Simulation summary

A scandium-for-indium substitution in zincblende indium antimonide was studied in r2SCAN+rVV10 with HSE06 band edges (remark: this method missed its lab check), where its only stable charge state equals 0.00 e.